Computed values

formula & experiment & functional & remark & result \\
\hline
Y0.5La0.5ScO3/KTaO3, (001) orientation, at the in-plane lattice constant of KTaO3 & - & a dielectric-dependent hybrid+SOC & - & hole barrier from Y0.5La0.5ScO3 into KTaO3 0.0389 eV; calculated band gap Eg of Y0.5La0.5ScO3 6.32 eV; calculated band gap Eg of KTaO3 3.77 eV \\
Na0.5K0.5NbO3/SrSnO3, (001) orientation, at the in-plane lattice constant of NdScO3 & - & a dielectric-dependent hybrid+SOC & - & hole barrier from Na0.5K0.5NbO3 into SrSnO3 0.726 eV; calculated band gap Eg of Na0.5K0.5NbO3 2.92 eV; calculated band gap Eg of SrSnO3 4.41 eV \\
β-Ga1.5In0.5O3/β-Ga1.75In0.25O3, (010) orientation, at the in-plane lattice constant of β-Ga1.75In0.25O3 & - & a dielectric-dependent hybrid+SOC & this method failed a lab check: barrier for holes & hole barrier from β-Ga1.5In0.5O3 into β-Ga1.75In0.25O3 0.0683 eV \\
Al0.6875In0.3125N/Al0.875In0.125N, (0001) orientation, at the in-plane lattice constant of Al0.6875In0.3125N & - & HSE06+SOC & this method failed a lab check: barrier for holes & hole barrier from Al0.6875In0.3125N into Al0.875In0.125N 0.337 eV \\
β-Al0.5In0.25Ga1.25O3/β-In0.5Al0.5GaO3, (001) orientation, at the in-plane lattice constant of β-In0.5Al0.5GaO3 & - & a dielectric-dependent hybrid+SOC & this method failed a lab check: barrier for holes & hole barrier from β-Al0.5In0.25Ga1.25O3 into β-In0.5Al0.5GaO3 -0.0804 eV \\
KSb0.25Nb0.75O3/NaNb0.75Ta0.25O3, (001) orientation, at the in-plane lattice constant of BaTiO3 & - & a dielectric-dependent hybrid+SOC & - & hole barrier from KSb0.25Nb0.75O3 into NaNb0.75Ta0.25O3 -0.194 eV; calculated band gap Eg of KSb0.25Nb0.75O3 3.18 eV; calculated band gap Eg of NaNb0.75Ta0.25O3 3.21 eV \\
GaN/In0.25Al0.0625Ga0.6875N, (10−10) orientation, at the in-plane lattice constant of GaN & - & HSE06+SOC & this method failed a lab check: barrier for holes & hole barrier from GaN into In0.25Al0.0625Ga0.6875N -0.237 eV \\
β-In0.25Ga1.75O3/β-Al0.25In0.5Ga1.25O3 on β-In0.25Ga1.75O3(−201) & - & a dielectric-dependent hybrid+SOC & this method failed a lab check: barrier for holes & hole barrier from β-In0.25Ga1.75O3 into β-Al0.25In0.5Ga1.25O3 -0.214 eV \\
Ga0.875Al0.125N/In0.1875Al0.6875Ga0.125N, (0001) orientation, at the in-plane lattice constant of GaN & - & HSE06+SOC & this method failed a lab check: barrier for holes & hole barrier from Ga0.875Al0.125N into In0.1875Al0.6875Ga0.125N 0.222 eV \\
ZnO/Zn0.8125Cd0.1875O, (10−10) orientation, at the in-plane lattice constant of ZnO & - & HSE06+SOC & this method failed a lab check: barrier for holes & hole barrier from ZnO into Zn0.8125Cd0.1875O -0.0906 eV \\
AlN/GaN, (0001) orientation, at the in-plane lattice constant of Al0.35Ga0.65N & the interface of AlN with GaN: valence band offset 0.7 eV (GaN's edge is the higher) & HSE06+SOC & this method failed a lab check: barrier for holes & hole barrier from AlN into GaN -0.626 eV \\
Y0.5Bi0.5ScO3/KNbO3 on GdScO3(001) & - & a dielectric-dependent hybrid+SOC & - & hole barrier from Y0.5Bi0.5ScO3 into KNbO3 0.841 eV; calculated band gap Eg of Y0.5Bi0.5ScO3 4.19 eV; calculated band gap Eg of KNbO3 2.93 eV \\
PbHfO3/Pb0.5Sr0.5HfO3, (001) orientation, at the in-plane lattice constant of CaZrO3 & - & a dielectric-dependent hybrid+SOC & - & hole barrier from PbHfO3 into Pb0.5Sr0.5HfO3 0.0749 eV; calculated band gap Eg of PbHfO3 3.08 eV; calculated band gap Eg of Pb0.5Sr0.5HfO3 3.92 eV \\
β-Al0.25In0.5Ga1.25O3/β-Al1.25In0.5Ga0.25O3, (010) orientation, at the in-plane lattice constant of β-Ga2O3 & - & a dielectric-dependent hybrid+SOC & this method failed a lab check: barrier for holes & hole barrier from β-Al0.25In0.5Ga1.25O3 into β-Al1.25In0.5Ga0.25O3 0.291 eV \\
CdSe0.8125S0.1875/In0.8125Ga0.1875P0.75Sb0.25, (110) orientation, at the in-plane lattice constant of GaSb & - & HSE06+SOC & - & hole barrier from CdSe0.8125S0.1875 into In0.8125Ga0.1875P0.75Sb0.25 -0.984 eV; calculated band gap Eg of CdSe0.8125S0.1875 1.44 eV; calculated band gap Eg of In0.8125Ga0.1875P0.75Sb0.25 0.454 eV \\
Ga0.75Al0.25N/Ga0.9375Al0.0625N, (10−10) orientation, at the in-plane lattice constant of GaN & - & HSE06+SOC & this method failed a lab check: barrier for holes & hole barrier from Ga0.75Al0.25N into Ga0.9375Al0.0625N -0.118 eV \\
Ge/In0.3125Al0.6875As0.25P0.75, (110) orientation, at the in-plane lattice constant of GaAs & - & HSE06+SOC & - & hole barrier from Ge into In0.3125Al0.6875As0.25P0.75 1.30 eV; calculated band gap Eg of Ge 0.711 eV; calculated band gap Eg of In0.3125Al0.6875As0.25P0.75 2.08 eV \\
β-Ga2O3/β-In0.5Al1.5O3, (−201) orientation, at the in-plane lattice constant of β-Ga2O3 & - & a dielectric-dependent hybrid+SOC & this method failed a lab check: barrier for holes & hole barrier from β-Ga2O3 into β-In0.5Al1.5O3 0.0474 eV \\
Mg0.875Hg0.125S/GaAs, (110) orientation, at the in-plane lattice constant of GaAs & - & HSE06+SOC & - & hole barrier from Mg0.875Hg0.125S into GaAs -2.09 eV; calculated band gap Eg of Mg0.875Hg0.125S 3.42 eV; calculated band gap Eg of GaAs 1.30 eV \\
Ag0.5K0.5NbO3/KNbO3, (001) orientation, at the in-plane lattice constant of SrTiO3 & - & a dielectric-dependent hybrid+SOC & - & hole barrier from Ag0.5K0.5NbO3 into KNbO3 0.515 eV; calculated band gap Eg of Ag0.5K0.5NbO3 2.59 eV; calculated band gap Eg of KNbO3 2.98 eV \\
β-Al0.25Ga1.75O3/β-Al0.75Ga1.25O3 on β-Ga2O3(−201) & - & a dielectric-dependent hybrid+SOC & this method failed a lab check: barrier for holes & hole barrier from β-Al0.25Ga1.75O3 into β-Al0.75Ga1.25O3 0.0825 eV \\
Ge/Ga0.75In0.25P, (110) orientation, at the in-plane lattice constant of GaAs & - & HSE06+SOC & - & hole barrier from Ge into Ga0.75In0.25P 0.955 eV; calculated band gap Eg of Ge 0.711 eV; calculated band gap Eg of Ga0.75In0.25P 1.90 eV \\
In0.9375Al0.0625As0.875Sb0.125/In0.6875Al0.0625Ga0.25As0.6875Sb0.3125 on GaSb(001) & - & HSE06+SOC & - & hole barrier from In0.9375Al0.0625As0.875Sb0.125 into In0.6875Al0.0625Ga0.25As0.6875Sb0.3125 -0.134 eV; calculated band gap Eg of In0.9375Al0.0625As0.875Sb0.125 0.250 eV \\
β-AlGa0.5In0.5O3/β-Al1.5In0.25Ga0.25O3, (001) orientation, at the in-plane lattice constant of β-Ga2O3 & - & a dielectric-dependent hybrid+SOC & this method failed a lab check: barrier for holes & hole barrier from β-AlGa0.5In0.5O3 into β-Al1.5In0.25Ga0.25O3 0.355 eV \\